Calculated properties

| Compound | System | Functional | Remark | Surface stress σ_s parallel to the 5.11 Å side of the cell (+ tensile, − compressive) [N/m] | Tension-positive surface stress at right angles to the cell's 5.11 Å side [N/m] | Absolute shear surface stress along the 5.11 Å lattice vector [N/m] |
|---|---|---|---|---|---|---|
| free-standing (011) slab of monoclinic (P21/c) Hf0.5Zr0.5O2 with 3 cation layers | Hf and Zr ordered on alternating planes, unpassivated | r²SCAN+rVV10 | not checked against measurements | -0.36 | 4.00 | 0.37 |